DFT results

| crystal | symmetry | case | method | remark | result |
|---|---|---|---|---|---|
| m-Al13Co4 | C2/m, No. 12 | Cl_i | r2SCAN meta-GGA | - | binding energy of a single interstitial Cl atom -2.29 eV; effective volume of one added chlorine atom 18.1 Å^3; net cell magnetic moment change ΔM for one added Cl atom 0.00 Bohr magnetons |
| La9Ni5O19 | Fmm2, No. 42 | Cl_i | r²SCAN+U | may include the filling of a band | binding energy of a single interstitial Cl atom 1.29 eV |
| InNZr2 MAX phase | - | Cl_i | r2SCAN meta-GGA | - | binding energy of a single interstitial Cl atom -1.91 eV; effective volume of one added chlorine atom 20.1 Å^3; net cell magnetic moment change ΔM for one added Cl atom 0.00 Bohr magnetons |
| Ti2GeSi3 | C2221 | interstitial Cl | r2SCAN meta-GGA | with the framework broken | binding energy of a single interstitial Cl atom -3.99 eV |
| Y2(CN2)3 | C2/m | interstitial Cl | r2SCAN meta-GGA | may include the filling of a band | binding energy of a single interstitial Cl atom -0.94 eV |
| IrGe | Pnma | interstitial Cl | r2SCAN meta-GGA | in a cell of 16 atoms | binding energy of a single interstitial Cl atom -2.63 eV; effective volume of one added chlorine atom 37.5 Å^3 |
| CMoTa | C2/m, No. 12 | Cl_i | r2SCAN meta-GGA | with the framework broken | binding energy of a single interstitial Cl atom -4.85 eV |
| andalusite-type Al2GeO5 | - | Cl_i | r2SCAN meta-GGA | - | binding energy of a single interstitial Cl atom -1.44 eV; effective volume of one added chlorine atom 2.9 Å^3; net cell magnetic moment change ΔM for one added Cl atom 1 Bohr magnetons |
| Hf2Si4Ti3 | P21/c, No. 14 | Cl_i | r2SCAN meta-GGA | - | binding energy of a single interstitial Cl atom -2.78 eV; effective volume of one added chlorine atom 21.9 Å^3; net cell magnetic moment change ΔM for one added Cl atom 0.00 Bohr magnetons |
| GaPd9Sn2 | I4mm, No. 107 | Cl_i | r2SCAN meta-GGA | with the framework broken | binding energy of a single interstitial Cl atom -2.45 eV |
| α-NbO2 | I41/a | interstitial Cl | r2SCAN meta-GGA | with the framework broken | binding energy of a single interstitial Cl atom -2.26 eV |
| C3Ga2Zr5 | R-3m, No. 166 | Cl_i | r2SCAN meta-GGA | with one Ga atom pushed out of its site, with the framework broken | binding energy of a single interstitial Cl atom 1.80 eV |
| CHf2N | R-3m, No. 166 | Cl_i | r2SCAN meta-GGA | with one N atom pushed out of its site, with the framework broken | binding energy of a single interstitial Cl atom -6.17 eV |
| C4Ti2V3 | C2/m, No. 12 | Cl_i | r2SCAN meta-GGA | - | binding energy of a single interstitial Cl atom -0.97 eV; effective volume of one added chlorine atom 14.5 Å^3; net cell magnetic moment change ΔM for one added Cl atom 0.00 Bohr magnetons |
| Al7Sr8 | P213, No. 198 | Cl_i | r2SCAN meta-GGA | - | binding energy of a single interstitial Cl atom 4.05 eV; effective volume of one added chlorine atom 7.0 Å^3; net cell magnetic moment change ΔM for one added Cl atom -0.86 Bohr magnetons |
| MnNi4 | I4/m, No. 87 | Cl_i | r2SCAN meta-GGA | - | binding energy of a single interstitial Cl atom -3.75 eV; effective volume of one added chlorine atom 21.4 Å^3; net cell magnetic moment change ΔM for one added Cl atom 0.06 Bohr magnetons |
| Ta4BTe8 | Pbam | interstitial Cl | r²SCAN+rVV10 | - | binding energy of a single interstitial Cl atom 0.44 eV; effective volume of one added chlorine atom 59.8 Å^3; net cell magnetic moment change ΔM for one added Cl atom 0.00 Bohr magnetons |
| Pt8Re2Rh | C2/m, No. 12 | Cl_i | r2SCAN meta-GGA | - | binding energy of a single interstitial Cl atom -5.67 eV; effective volume of one added chlorine atom 23.0 Å^3; net cell magnetic moment change ΔM for one added Cl atom 0.00 Bohr magnetons |
| C7Nb10 | C2/m, No. 12 | Cl_i | r2SCAN meta-GGA | - | binding energy of a single interstitial Cl atom 0.02 eV; effective volume of one added chlorine atom 10.3 Å^3; net cell magnetic moment change ΔM for one added Cl atom 0.00 Bohr magnetons |
| GaNSc3 | Pm-3m, No. 221 | Cl_i | DFT (PBEsol) | - | binding energy of a single interstitial Cl atom -0.84 eV; effective volume of one added chlorine atom 16.2 Å^3; net cell magnetic moment change ΔM for one added Cl atom 0.00 Bohr magnetons |
| Al5Ge | Cmmm | interstitial Cl | r2SCAN meta-GGA | with the framework broken | binding energy of a single interstitial Cl atom -1.62 eV |
| Hg3ZnSe4 | I-42m | interstitial Cl | r²SCAN+rVV10 | with the framework broken | binding energy of a single interstitial Cl atom -0.54 eV |
| Sc3HfN4 | Cmmm | interstitial Cl | r2SCAN meta-GGA | with the framework broken | binding energy of a single interstitial Cl atom -6.10 eV |